compound  space group  case  theory  remark  result
zinc-blende ZnS  -  H_i-Ag_Zn pair, minimum-energy configuration at every charge state  DD-r2SCAN  not checked against measurements  min eig(P_ij), elastic dipole tensor, q = +1, E_F − E_VBM = 0 (positive for expansion) 4.6 eV; intermediate principal double-force moment of the defect (elastic dipole, positive = expansive), charge +1, Fermi level at the top of the valence band 10.3 eV; P_max(q = +1, E_F = E_VBM), largest eigenvalue of the elastic dipole tensor (positive = expansion) 11.2 eV
Ge segregated to the coincidence interface between Ru(0001) and O-terminated alpha-quartz SiO2(0001)  -  substituting at the most open Ru lattice site, areal density one solute per 0.82 nm², 13:4 cell matching, rotation angle 13.9°, SiO2 in-plane strains of -0.9% and -0.9%  r²SCAN  not checked against measurements; an idealized interface, with no sites tried inside the SiO2  solute segregation energy, referenced to a substitutional site in bulk Ru (negative values favour segregation) -1.12 eV
V_O plus 2 N replacing 2 neighboring O, near the a-HfO2/a-SiO2 heterointerface  -  z = 1.2 Å into amorphous HfO2, with z = 0 at interface 1  HSE  one site in one model; involves a charge at which two N have bonded as N2 or its anion; the defect moves or rebonds away from this site  total spin moment in charge state +5 1 μB; largest Hirshfeld-projected spin on any one atom, an N atom, charge state +5 0.41 μB
magnesium oxide (MgO)  -  Cd_Mg center, charge +1, spin 1/2, about D2h symmetry, nucleus: Mg with 6 O at 2.06 to 2.15 Å, 2.15 Å from the atom with the most spin, mean of 4 alike  PBEsol on HSE06 geometries  -  magnesium-25 quadrupole coupling constant eQV_zz/h 1.31 MHz; site spin magnetisation (Voronoi-cell integration) -0.002 electrons
low-cristobalite SiO2(101) (single-silanol coverage: 4.9 nm⁻²)  -  band of the O-H stretch of OH bonded to Si (one mode per cell) at the reacting site after the step In-O-H* + HfCl4 → In-O-HfCl3* + HCl (earlier: InMe3 binds at O-H and loses Me as CH4, then H2O replaces the grafted group's Me with OH, releasing CH4 (twice)), in-plane cell area of 1.6 nm²  rev-vdW-DF2  not checked against measurements; the product may have lower forms  IR intensity per cell with the field normal to the surface 12 km/mol
In at a Σ = 5 (001) twist boundary in bcc Mo  -  solute concentration at the boundary of 1 atom/0.99 nm²  GGA-PBEsol  the same calculation in r2SCAN missed its lab check  min E_seg vs. substitutional solute in bulk Mo (E_seg < 0: segregation favored) -0.69 eV
interstitial O in amorphous Ga-Zn oxide (Ga:Zn = 5:1)  -  at a site where it rests at charge 0 as a peroxide ion, with O bonded to Ga at 1.98 Å, Zn at 2.02 Å, and O bonded to Ga at 1.89 Å, Zn at 2.06 Å  r²SCAN  a learned potential made the glass; not checked against measurements, and a related check on crystals missed; the RPA puts such levels lower in energy; one site in one model; includes a lasting rearrangement of the glass  (0/−2) charge transition level below the CBM 1.37 eV
monoclinic ZrO2  P21/c  Nb on Zr's site next to Si on Zr's site, charge 0, C1 symmetry  HSE06 at r2SCAN's lattice  -  average distance between the defect Si atom and 3 neighboring O atoms 1.655 angstrom
gas-phase dissociation SiH(NMe2)3 → SiH(NMe2)2 + NMe2  -  -  CCSD(T)//ωB97X-D3(BJ)  not checked against measurements  bond cleavage energy at 0 K 4.20 eV
the aqueous cleavage of the Si-N bond of SiF3-NHBH2 (a cluster model of SiBN) by HF2⁻  -  3 further explicit waters, etchant at 1 mol/L, associative path  ωB97M-V/SMD//B3LYP-D4  this method missed its lab check  relative electronic energy of the pre-reactive complex (separated reactants set to zero) -31.5 kJ/mol; electronic energy of INT1 (adduct) relative to the isolated reactants -89.4 kJ/mol; ΔE_elec of the H-transfer transition state TS2 vs. separated reactants -27.1 kJ/mol; ΔE_elec of INT2 (adduct) vs. separated reactants -38.3 kJ/mol; electronic energy of the third transition state relative to the separated reactants (Si-O forms and Si-N breaks) -34.7 kJ/mol; E_el(product complex) − E_el(separated reactants) -173.3 kJ/mol
SiH4* → SiH3* + H* on the Ni-terminated (100) surface of δ-Ni2Si (b < a < c setting) with 5.7 CO/nm² preadsorbed  -  in-plane cell area 1.05 nm²  optB88-vdW//rev-vdW-DF2  the same calculation in rev-vdW-DF2 missed its lab check on clean surfaces' barriers; the layer rearranges into a higher form than its reference, and a lower one may exist; it may split as it lands; no saddle was found on the path  barrier along the proposed path, relative to the adsorbed reactant 0.07 eV
ordered Mg0.125Zn0.875Se  F-43m, No. 216  Pd_Mg center, alloy with an ordered atomic arrangement  r2SCAN with HSE06 band edges  less sure for a partly filled d or f shell; the host's gap may be too narrow  (+1/0) charge transition level above the VBM 0.67 eV; donor ionization energy (+1/0) 1.83 eV; acceptor ionization energy (0/−1) 1.55 eV; (0/−1) charge transition level below the CBM 0.95 eV
bare rutile TiO2(110)  -  reaction H2 → H* + H* (dissociative adsorption), A = 1.15 nm² per surface cell  r2SCAN+rVV10  a product with both H on O may be much lower; sensitive to the slab's thickness  new H-O bond length in the product 0.97 angstrom; new H-Ti bond length in the product 1.71 angstrom
4H-SiC  P63mc  interstitial C next to interstitial O, 4H polytype, charge -1, Cs symmetry, local vibrational mode: the 5th highest of 5 found about its light atoms, in a phonon gap  r²SCAN  -  fractional contribution to the mode kinetic energy from a Si neighbour 1.92 Å away from the O of the defect 0.16; fractional contribution of the defect's carbon atom to the kinetic energy of the mode 0.12; modal kinetic energy fraction (one C at 1.41 Å from the defect C) 0.10; modal KE fraction (nearby C, higher value of 2) 0.09; fraction of the mode's kinetic energy on a nearby C atom (smaller contribution of 2 such atoms) 0.07; fractional contribution of the defect's oxygen atom to the kinetic energy of the mode 0.07
interstitial H in the HfO2/Si(001) interface region  -  7.9 Å deep on the Si side of interface 2, lower Si(001)/HfO2, 2 Si bonds at q = +1, 1 Si bonds at q = -1  HISS  one site in one model; a metastable level in HSE06; its depth differs with its charge; the same calculation in HSE06 missed its lab check  defect level (0/-1) above E_V of silicon 1.05 eV
F-terminated Ge(100)-(2×1) (one F per dimer atom)  -  etch step (*Ge)2(*GeF)GeF + H2O(g) → (*Ge)2GeF(OH) + *GeHF (H2O breaking the Ge-Ge dimer bond), simulation cell of 1.28 nm²  HSE06-D3(BJ)//r2SCAN+rVV10 with a ωB97M-V cluster correction  r2SCAN+rVV10 missed its lab check on barriers  ΔE‡ relative to the adsorbed reactants 0.98 eV; saddle-point energy relative to the separated-reactant asymptote 0.29 eV; E_a,rev 1.07 eV
bare Ir(111)  -  reaction MoCl5 → MoCl4* + Cl* (dissociative adsorption), 1.02 nm² cell  r2SCAN+rVV10  -  Bader charge of the reacting Ir atom at the transition state -0.21 e; Bader charge of the reacting Mo atom at the transition state 1.64 e; Bader charge of the reacting Cl atom at the transition state -0.40 e
cubic Y2O3  Ia-3  Ge on Y's site next to interstitial O, charge +2, spin 1/2, on the Y site with 6 O at a mean 2.28 Å, about C1 symmetry, nucleus: O with 3 Y at 2.26 to 2.35 Å and 1 O at 2.58 Å, with the most spin  HSE  -  site-projected net spin of p character (PAW sphere) 0.665 electrons
aqueous-phase silicon–nitrogen bond hydrolysis assisted by HF in silicon nitride modeled as the Si(OH)3-NHSiH3 cluster  -  3 extra explicit H2O, [etchant] = 1 M, associative pathway  r2SCAN-D4/SMD//B3LYP-D4  this method missed its lab check; another of the molecules may react from a side branch more easily; ωB97M-V's Si-N barriers are far below those from measured etch rates  ΔG‡ at 25 °C (maximum rise in G from the reactants or any prior minimum) 43.7 kJ/mol; decadic logarithm of the Eyring–Polanyi rate per bond in s⁻¹ at 25 °C with etchant at 1 mol dm⁻³ 5.1
In-Zn-O in the amorphous phase (In:Zn at. ratio 5:1)  -  In atom (bonded to 6 O; to 5 O without the defect; 2.68 Å from the defect) at interstitial H (charge -1; as a hydroxyl; nearest metals In at 2.4 Å, Zn at 2.5 Å, In at 2.7 Å, In at 2.9 Å and In at 2.9 Å)  r²SCAN  not checked against measurements; a learned potential made the glass; it may ionize in a larger cell; metals trap two of the electrons, and in HSE06 such forms are almost never as stable as charge +1; without the cell's charged background, about 0.2 eV higher per unit of positive charge; with the core hole its sign may differ  In 1s binding energy shift without final-state effects, relative to the In average in the defect-free film 0.22 eV; In 1s binding energy shift without final-state effects, relative to the same atom in the absence of the defect -0.10 eV
Si  Fd-3m  Au on Si's site at the 90° Shockley partial, Burgers vector 1/6⟨112⟩, line along ⟨110⟩, glide plane (111), core structure: glide set, with the single-period reconstruction, one defect per 15.4 Å of line  HSE06 on r2SCAN geometries  not checked against measurements  equilibrium charge state q at the dislocation core for E_F = E_VBM + E_g/2 0.00 e; lowest-formation-energy charge state in the bulk crystal, E_F at midgap 0.00 e; +1/0 charge-state transition energy at the dislocation core, referenced to the bulk valence band edge 0.28 eV; 0/-1 charge-state transition energy at the dislocation core, referenced to the bulk valence band edge 0.59 eV; (+1/0) transition level above the bulk valence band maximum for the defect in bulk material 0.26 eV; (0/-1) transition level above the bulk valence band maximum for the defect in bulk material 0.67 eV
β-Si3N4(0001) with 6.0 NH2 and 6.0 NH per nm²  -  band of the symmetric N-H stretch of weakly hydrogen-bonded NH2 bonded to Si (2 modes per cell) at the reacting site after the step N-MoF5* + NH3 → N-MoF4(NH2)* + HF (earlier: MoF6 binds at N-H and loses F as HF; one surface proton had also moved), 1.5 nm² cell  r2SCAN+rVV10  the product may have lower forms  average length of the bonds undergoing the stretching vibration 1.011 angstrom; Cartesian IFC between the bonded atoms in the bond direction 41.9 eV/Å²; HB length (H...N) 2.33 angstrom
amorphous Ga-Zn oxide (Ga:Zn = 1:2)  -  Zn atom (bonded to 4 O; to 5 O without the defect; 3.36 Å from the defect) at an O vacancy holding one H (charge -1; as H on metal; the missing O was bonded to 4 Zn; nearest metals Zn at 1.8 Å, Zn at 1.8 Å, Zn at 2.0 Å, Zn at 2.2 Å and Ga at 3.1 Å)  r²SCAN  not checked against measurements; a learned potential made the glass; it may ionize in a larger cell; metals trap two of the electrons, and in HSE06 such forms are almost never as stable as charge +1; without the cell's charged background, about 0.2 eV higher per unit of positive charge; with the core hole its sign may differ  Zn 1s binding energy shift without final-state effects, relative to the Zn average in the defect-free film 0.63 eV; Zn 1s binding energy shift without final-state effects, relative to the same atom in the absence of the defect 0.21 eV
monoclinic HfO2  P21/c  Sn on Hf's site next to interstitial N, charge 0, spin 1/2, about C1 symmetry, nucleus: Sn with 5 O at 2.02 to 2.14 Å and 1 N at 2.09 Å, part of the defect, 2.09 Å from the atom with the most spin  DD-PBE0 on HSE06 geometries  the isotropic part lacks core polarization  Fermi contact term of the ¹¹⁹Sn hyperfine interaction 223 MHz; anisotropic part (A∥ − a)/2 of the ¹¹⁹Sn hyperfine interaction 5.92 MHz
amorphous InGaZnO4 cooled from the melt at 270 K/ps  -  In atom (bonded to 5 O; 3.90 Å from the defect) at an O vacancy with one H 2.1 Å away (charge -1; as H on metal; the missing O was bonded to 1 Ga and 3 Zn; the metals nearest to the vacant site are Ga at 1.7 Å, Zn at 1.8 Å, Zn at 2.0 Å, Zn at 2.6 Å and Zn at 2.7 Å)  LAK on r2SCAN geometries  such values missed their lab check, which had only other elements; a learned potential made the glass; it may ionize in a larger cell; metals trap two of the electrons, and in HSE06 such forms are almost never as stable as charge +1; includes a lasting rearrangement of the glass; the sign means little, as η is near 1  ¹¹⁵In NMR quadrupolar coupling parameter C_Q -232 MHz
aqueous cleavage of the Si-O bond of Si-OH at a corner of the cage Si4O6, whose other corners bear H (a cluster model of SiO2) by water  -  associative reaction in pure water with 3 more waters included explicitly  ωB97M-V/C-PCM//B3LYP-D4  this method missed its lab check  ΔG(separated reactants → product complex) at 25 °C 16.4 kJ/mol
(100) surface of aluminum, initially bare, with 0.8 oxygen atoms added per square nanometer  -  recoil ejection of O from the surface, O knocked outward at 0° to the surface normal, no atom higher, 3 O-Al bonds to the substrate, 1.27 nm² supercell at 0 K  r2SCAN molecular dynamics  not checked against measurements  estimated residual outward kinetic energy of O after escape, for a recoil energy of 9.129 eV 0.58 eV; estimated residual outward kinetic energy of O after escape, for a recoil energy of 10.72 eV 2.62 eV
In-Zn-O in the amorphous phase (In:Zn at. ratio 2:1)  -  O atom (of a hydroxyl; neighbours Zn at 1.96 Å (which has 4 O), In at 2.30 Å (6 O), In at 2.30 Å (5 O); H at 0.975 Å; 0.98 Å from the defect) at interstitial H (charge +1; as a hydroxyl; nearest metals In at 2.6 Å, Zn at 2.6 Å, In at 2.7 Å, In at 2.7 Å and In at 3.0 Å)  LAK ΔSCF on r2SCAN geometries  a learned potential made the glass; includes a lasting rearrangement of the glass; without the cell's charged background, about 0.2 eV higher per unit of positive charge  O 1s core-level shift (CLS) from the mean O binding energy in the pristine film 2.04 eV
amorphous In-Ga-Zn-O (In:Ga:Zn = 1:1:2)  -  O atom (bonded to 1 Ga and 2 Zn; to 2 Ga and 1 Zn without the defect; 3.38 Å from the defect) at interstitial H (charge -1; as H on metal; nearest metals Ga at 1.6 Å, In at 2.2 Å, Zn at 2.6 Å, Zn at 2.7 Å and Ga at 3.6 Å)  HSE06 on r2SCAN geometries  such values missed their lab check; a learned potential made the glass; usually not the lowest form at this charge; includes a lasting rearrangement of the glass  electric quadrupole coupling constant C_Q of the O-17 nucleus 5.18 MHz
outward diffusion of O at the Ru(10-11) surface  -  the most weakly bound atom of an adsorbed layer of 4.5 O atoms/nm² (3 per cell), with the others left on the surface, from its most stable site 2.15 to 4.3 Å deep to that up to 2.15 Å deep  r2SCAN+rVV10 + harmonic transition-state theory on rescaled rev-vdW-DF2 geometries and vibrations  not checked against measurements  lg(k/s⁻¹) at 200 °C -3.4; lg(k/s⁻¹) at 300 °C -0.5; lg(k/s⁻¹) at 400 °C 1.5
sapphire (alumina)  -  Vac_O-Y_Al pair, spin magnetic moments of 1 and 0 μB in charge states -1 and -2, respectively  r²SCAN  the spin is unsure; a lower electronic state was found; such values missed their lab check  lattice relaxation energy in charge state -1, starting from the relaxed structure of charge state -2 1.18 eV; Huang-Rhys parameter for charge state -1, from the relaxed geometry of charge state -2 19; 1D effective phonon energy ħΩ, charge -1, -1/-2 CCD 52 meV; lattice relaxation energy in charge state -2, starting from the relaxed structure of charge state -1 1.10 eV; Huang-Rhys parameter for charge state -2, from the relaxed geometry of charge state -1 17; 1D effective phonon energy ħΩ, charge -2, -1/-2 CCD 52 meV
pristine Pt(111)  -  ordered monolayer of the phosphonic acid C4H11O3P (R-PO(OH)2 → RPO3* + H2, R = butyl), coverage 4.28 molecules nm⁻², 2 per surface cell  rev-vdW-DF2  this kind of calculation missed its lab check; such changes were mostly too negative  overlayer-induced change in work function ΔW -1.61 eV